{"compound": "CePdP", "space_group": "No. 194", "method": "r2SCAN", "nearest-neighbour bond length d(Pd–P) [angstrom]": 2.45, "nearest-neighbour bond length d(Ce–P) [angstrom]": 3.14}
{"compound": "SrCaLaSbO6", "space_group": "No. 7", "method": "r2SCAN", "nearest-neighbour bond length d(Sb–O) [angstrom]": 1.99, "nearest-neighbour bond length d(Ca–O) [angstrom]": 2.28, "nearest-neighbour bond length d(La–O) [angstrom]": 2.41, "nearest-neighbour bond length d(Sr–O) [angstrom]": 2.49}
{"compound": "potassium calcium bromide", "space_group": "No. 62", "method": "r²SCAN+rVV10", "nearest-neighbour bond length d(Ca–Br) [angstrom]": 2.86, "nearest-neighbour bond length d(K–Br) [angstrom]": 3.24}
{"compound": "thallium(I) arsenate", "space_group": "No. 173", "method": "r2SCAN", "nearest-neighbour bond length d(As–O) [angstrom]": 1.69, "nearest-neighbour bond length d(Tl–O) [angstrom]": 2.52}
{"compound": "double perovskite Eu2HoTaO6", "method": "r2SCAN", "nearest-neighbour bond length d(Ta–O) [angstrom]": 2.00, "nearest-neighbour bond length d(Ho–O) [angstrom]": 2.23, "nearest-neighbour bond length d(Eu–O) [angstrom]": 2.46}
{"compound": "Sr3DyRhO6", "space_group": "No. 167", "method": "r2SCAN", "nearest-neighbour bond length d(Rh–O) [angstrom]": 2.08, "nearest-neighbour bond length d(Dy–O) [angstrom]": 2.27, "nearest-neighbour bond length d(Sr–O) [angstrom]": 2.52}
{"compound": "YVO3", "space_group": "No. 15", "method": "r²SCAN+U", "nearest-neighbour bond length d(V–O) [angstrom]": 1.94, "nearest-neighbour bond length d(Y–O) [angstrom]": 2.23}
{"compound": "TlSbTe2", "space_group": "R-3m", "method": "r²SCAN+rVV10", "nearest-neighbour bond length d(Sb–Te) [angstrom]": 3.09, "nearest-neighbour bond length d(Tl–Te) [angstrom]": 3.36}
{"compound": "orthorhombic yttrium nickelate perovskite", "method": "r²SCAN+U", "nearest-neighbour bond length d(Ni–O) [angstrom]": 1.93, "nearest-neighbour bond length d(Y–O) [angstrom]": 2.25}
{"compound": "Li3CaMnN3", "space_group": "No. 148", "method": "r2SCAN", "nearest-neighbour bond length d(Mn–N) [angstrom]": 1.75, "nearest-neighbour bond length d(Li–N) [angstrom]": 1.99, "nearest-neighbour bond length d(Ca–N) [angstrom]": 2.50}
{"compound": "Nb2Te3", "space_group": "No. 12", "method": "r²SCAN+rVV10", "nearest-neighbour bond length d(Nb–Te) [angstrom]": 2.75}
{"compound": "Cr2ZrO8", "space_group": "No. 164", "method": "r²SCAN+rVV10", "nearest-neighbour bond length d(Cr–O) [angstrom]": 1.57, "nearest-neighbour bond length d(Zr–O) [angstrom]": 2.08}
{"compound": "Fe2P-type barium chloride", "method": "r²SCAN+rVV10", "nearest-neighbour bond length d(Ba–Cl) [angstrom]": 3.04}
{"compound": "Ba2ZnZrS5", "space_group": "No. 36", "method": "r²SCAN+rVV10", "nearest-neighbour bond length d(Zn–S) [angstrom]": 2.25, "nearest-neighbour bond length d(Zr–S) [angstrom]": 2.47, "nearest-neighbour bond length d(Ba–S) [angstrom]": 3.04}
{"compound": "CuRhO2", "space_group": "No. 194", "method": "r2SCAN", "nearest-neighbour bond length d(Cu–O) [angstrom]": 1.83, "nearest-neighbour bond length d(Rh–O) [angstrom]": 2.05}
{"compound": "orthorhombic perovskite sodium tantalate", "space_group": "No. 62", "method": "r2SCAN", "nearest-neighbour bond length d(Ta–O) [angstrom]": 1.98, "nearest-neighbour bond length d(Na–O) [angstrom]": 2.39}
{"compound": "monoclinic ferroelectric tin thiohypodiphosphate", "method": "r²SCAN+rVV10", "nearest-neighbour bond length d(P–S) [angstrom]": 2.01, "nearest-neighbour bond length d(Sn–S) [angstrom]": 2.70}
{"compound": "La5Mo4O16", "space_group": "No. 1", "method": "r²SCAN+U", "nearest-neighbour bond length d(Mo–O) [angstrom]": 1.87, "nearest-neighbour bond length d(La–O) [angstrom]": 2.36}
{"compound": "melilite-type Sm2Be2GeO7", "method": "r2SCAN", "nearest-neighbour bond length d(Be–O) [angstrom]": 1.56, "nearest-neighbour bond length d(Ge–O) [angstrom]": 1.75, "nearest-neighbour bond length d(Sm–O) [angstrom]": 2.32}
{"compound": "Cu2Cr3TiS8", "space_group": "No. 166", "method": "r2SCAN", "nearest-neighbour bond length d(Cu–S) [angstrom]": 2.25, "nearest-neighbour bond length d(Cr–S) [angstrom]": 2.40, "nearest-neighbour bond length d(Ti–S) [angstrom]": 2.43}
{"compound": "Bi2In2Se5", "space_group": "No. 164", "method": "r²SCAN+rVV10", "nearest-neighbour bond length d(Bi–Se) [angstrom]": 2.85, "nearest-neighbour bond length d(In–Se) [angstrom]": 2.91}
{"compound": "calcium hafnate", "space_group": "No. 148", "method": "r2SCAN", "nearest-neighbour bond length d(Hf–O) [angstrom]": 2.04, "nearest-neighbour bond length d(Ca–O) [angstrom]": 2.31}
{"compound": "perovskite potassium nickel trifluoride", "method": "r²SCAN+U", "nearest-neighbour bond length d(Ni–F) [angstrom]": 2.01, "nearest-neighbour bond length d(K–F) [angstrom]": 2.84}
{"compound": "Re3N", "space_group": "No. 187", "method": "r2SCAN", "nearest-neighbour bond length d(Re–N) [angstrom]": 2.15, "shortest Re–Re distance [angstrom]": 2.69}
{"compound": "ZnInGeAs3", "space_group": "Cm", "method": "r²SCAN+rVV10", "nearest-neighbour bond length d(Ge–As) [angstrom]": 2.40, "nearest-neighbour bond length d(Zn–As) [angstrom]": 2.42, "nearest-neighbour bond length d(In–As) [angstrom]": 2.61}
{"compound": "CaCl2-type calcium bromide", "method": "r²SCAN+rVV10", "nearest-neighbour bond length d(Ca–Br) [angstrom]": 2.88}
{"compound": "AgTiF5", "space_group": "No. 71", "method": "r2SCAN", "nearest-neighbour bond length d(Ti–F) [angstrom]": 1.83, "nearest-neighbour bond length d(Ag–F) [angstrom]": 2.35}
{"compound": "CdAl4As4S", "space_group": "No. 160", "method": "r2SCAN", "nearest-neighbour bond length d(Al–S) [angstrom]": 2.27, "nearest-neighbour bond length d(Al–As) [angstrom]": 2.46, "nearest-neighbour bond length d(Cd–S) [angstrom]": 2.57}
{"compound": "CdGa4Sb4Se", "space_group": "No. 160", "method": "r²SCAN+rVV10", "nearest-neighbour bond length d(Ga–Se) [angstrom]": 2.44, "nearest-neighbour bond length d(Ga–Sb) [angstrom]": 2.63, "nearest-neighbour bond length d(Cd–Se) [angstrom]": 2.69}
{"compound": "Bi3O4Cl", "space_group": "No. 15", "method": "r2SCAN", "nearest-neighbour bond length d(Bi–O) [angstrom]": 2.10, "nearest-neighbour bond length d(Bi–Cl) [angstrom]": 3.25}
{"compound": "cobalt carbodiimide", "space_group": "No. 194", "method": "r2SCAN", "nearest-neighbour bond length d(C–N) [angstrom]": 1.23, "nearest-neighbour bond length d(Co–N) [angstrom]": 2.14}
{"compound": "NiRuF6", "space_group": "R-3", "method": "r²SCAN+U", "nearest-neighbour bond length d(Ru–F) [angstrom]": 1.93, "nearest-neighbour bond length d(Ni–F) [angstrom]": 2.00}